At the HSE06 level, RbTlGeOSeS (C2/m) shows a theoretical E_gap of 2.83 eV. According to r2SCAN, MoMnB3 (Cmcm) has a theoretical E_gap of 0.00 eV. At the r2SCAN level, Au4Mg2LaCa (#123) shows a theoretical E_gap of 0.00 eV. At the r²SCAN+rVV10 level, AuCsPSeS2 (#12) shows a theoretical E_gap of 1.76 eV. According to HSE06, AuCuPd (#63) has a theoretical E_gap of 0.00 eV. At the r²SCAN+rVV10 level, AuPt3Ba2Sb4 (#115) shows a theoretical E_gap of 0.00 eV. At the HSE06 level, Sc2CS (#194) shows a theoretical E_gap of 0.39 eV. According to r2SCAN, Ir3InB (R-3m) has a theoretical E_gap of 0.00 eV. At the r2SCAN level, RuNaP2O7 (#5) shows a theoretical E_gap of 0.38 eV. According to HSE06, Ga7S10 (#155) has a theoretical E_gap of 3.39 eV. At the r2SCAN level, In3Be2NaF8 (#164) shows a theoretical E_gap of 3.26 eV. According to r²SCAN+rVV10, HoRbSeS (#160) (remark: 4f levels left out) has a theoretical E_gap of 2.33 eV. According to r2SCAN, Cu5IrZr6 (#65) has a theoretical E_gap of 0.00 eV. At the HSE06 level, PuLiSbS4 (#74) shows a theoretical E_gap of 0.84 eV. At the HSE06 level, Rb2Cs2TeSe (#99) shows a theoretical E_gap of 2.66 eV. At the r2SCAN level, InPd5Sr12 (#71) shows a theoretical E_gap of 0.00 eV. At the r2SCAN level, ZnPtGe (#216) shows a theoretical E_gap of 0.00 eV. According to HSE06, NpCuCaSe3 (#63) has a theoretical E_gap of 1.16 eV. At the HSE06 level, Na2CaMnAl2P2O10H2F4 (#2) shows a theoretical E_gap of 6.05 eV. At the r²SCAN+U level, CaEuFeNbO6 (F-43m) shows a theoretical E_gap of 0.00 eV. According to r²SCAN+rVV10, MgAgYTe3 (#11) has a theoretical E_gap of 0.75 eV. At the HSE06 level, PuCa2LiO6 (#14) shows a theoretical E_gap of 3.16 eV. At the r2SCAN level, Sc4Pd2InGa (R-3m) shows a theoretical E_gap of 0.00 eV. At the HSE06 level, SnMnCs2Br6 (#225) shows a theoretical E_gap of 2.72 eV. At the r2SCAN level, CaSiO3 (calcium metasilicate) (#14) shows a theoretical E_gap of 5.71 eV. According to HSE06, CaSrRb2Cl6 (#14) has a theoretical E_gap of 6.90 eV. At the r²SCAN+rVV10 level, La7BiS5 (Cmcm) shows a theoretical E_gap of 0.00 eV. According to GW (G0W0 from r²SCAN), SrHgO2 (R-3m) has a theoretical E_gap of 4.62 eV. At the HSE06 level, NpCaLi2Se4 (#10) shows a theoretical E_gap of 1.94 eV. According to r2SCAN, AuCa (#63) has a theoretical E_gap of 0.00 eV. At the HSE06 level, Pb2MnTeO6 (Fm-3m) shows a theoretical E_gap of 2.42 eV. According to r²SCAN+rVV10, ZnRb4Sb2 (#166) has a theoretical E_gap of 1.16 eV.